At the HSE06+D3 level, beryllium chloride (BeCl$_{2}$) in Cmce, orthorhombic (remark: with a line 99% as strong at 137 cm⁻¹) shows a frequency of the strongest infrared line in HSE06 of 107 cm⁻¹.